Computed values

compound; symmetry; functional; result
Nb2RhIr; P4/mmm, tetragonal; r2SCAN; "imaginary dielectric function ε2 (interband only) at 3 eV 23; imaginary dielectric function ε2 (interband only) at 5 eV 14"
LiTlPb2Cl6; R3; r2SCAN+rVV10; "energy above the convex hull 90 meV atom⁻¹; cohesive energy Ec 3.27 eV/atom; ρ_calc 4.78 g/cm3; spin-orbit-corrected formation energy per atom -1.388 eV/atom"
Ni5GeSi; P4/mmm, tetragonal; r2SCAN; "elastic shear modulus 94.1 GPa; modulus of elasticity in tension 244 GPa; ν 0.30; ρ_calc 8.15 g/cm3; modulus of hydrostatic compression 203 GPa; universal anisotropy 0.37"
PmCmV2O8; I-4m2, tetragonal; r2SCAN; "NV (300 K) 6.8e+20 cm⁻³; separation of the two highest valence bands in the VBM spin channel 0.00 eV; depth of the opposite-spin valence-band top below the VBM 0.77 eV"